Simulation summary

At the r²SCAN level, a complex of an O monovacancy and an Al substitutional on Si (VO–AlSi) in zircon-type hafnium(IV) silicate (global-minimum configuration found for each charge state) (remark: not checked against measurements) shows a donor level (+1/0) above Ev of 3.00 eV, a pressure coefficient of the (+1/0) charge transition level with respect to the valence band edge of -10 meV/GPa and a pressure dependence of the (+1/0) level depth below EC, d(EC − ET)/dP of 35 meV/GPa.
According to HSE, a Mn substitutional on B (MnB) in c-boron nitride (total magnetic moment 2 μB for q = +2 and 1 μB for q = +1) has a double donor level (+2/+1) above Ev of 0.32 eV and a double donor level (+2/+1) below Ec of 5.47 eV.
According to DD-r2SCAN, a complex of a Cl substitutional on O and a Be substitutional on Ga (ClO–BeGa) in monoclinic gallium sesquioxide (global-minimum configuration found for each charge state) (remark: not checked against measurements) has a donor level (+1/0) above Ev of 1.23 eV, a pressure coefficient of the (+1/0) charge transition level with respect to the valence band edge of -16 meV/GPa and a pressure dependence of the (+1/0) level depth below EC, d(EC − ET)/dP of 61 meV/GPa.
At the r2SCAN+rVV10 level, Y_W–H_ad defect pair in a free-standing trigonal-prismatic (2H) WS2 monolayer (remark: the same atoms are lower as another defect; such values missed their lab check) shows a double acceptor level (-1/-2) above Ev of 1.93 eV, a double acceptor level (-1/-2) below Ec of 0.04 eV and a position of the -1/-2 defect transition level relative to E_vac of -4.02 eV.